PW91 gives Zn4Sn2SiGeN8 (P1) a harmonic mean of the directional hole effective masses of 0.452 m_e.
WC predicts that AlGaP2 (P-4m2) has a harmonic mean of the directional hole effective masses of 0.279 m_e.
r²SCAN gives trigonal CsSbP₂O₈ (P3̄) a harmonic mean of the directional hole effective masses of 2.423 m_e.
PBE+D3(BJ) predicts that rhombohedral Bi₂Sb₂Se₃Te₃ (R3m) (remark: doubtful: the gap is so narrow that the bands may be inverted) has a harmonic mean of the directional hole effective masses of 0.113 m_e.